Calculated properties

Crystal  Case  Functional  Remark  Result
thermal ALD of Ir on Ir(111) from Ir(EtCp)(cod), then CH3OH  doses: 10 Pa for 2 s then 100 Pa for 10 s, with 5 s purges, cod: 1,5-cyclooctadiene  a mean-field microkinetic model on RPBE//rev-vdW-DF2 (worse than guessing on published processes)  this model missed its lab check; the model has no sink for the precursor's carbon, so any that stays limits growth; no growth of Ir; that may be false, as this functional puts deposition too far uphill  net Ir gain per ALD cycle at a substrate temperature of 100 °C 0.00 atoms/nm²; net Ir gain per ALD cycle at a substrate temperature of 200 °C 0.00 atoms/nm²; net Ir gain per ALD cycle at a substrate temperature of 300 °C 0.00 atoms/nm²; net Ir gain per ALD cycle at a substrate temperature of 400 °C 0.00 atoms/nm²
thermal ALD of IrSi on Si-terminated IrSi(011) (axes b < a < c) from IrCl(CO)3, then SiH2I2  doses: 10 Pa for 2 s then 100 Pa for 10 s, with 5 s purges  a mean-field microkinetic model on rev-vdW-DF2 (worse than guessing on published processes)  this model missed its lab check; growth from the precursor alone may be false; the model has no sink for the precursor's carbon, so any that stays limits growth; some by-products' volatility is assumed; by-products leave only because the model's crowding weakens their binding; unlimited, CVD-like growth from an endless supply of gas, off the film's composition; the amount may depend on the film's assumed reach  net Ir gain per ALD cycle at a substrate temperature of 400 °C 77 atoms/nm²; net Si gain per ALD cycle at a substrate temperature of 400 °C 130 atoms/nm²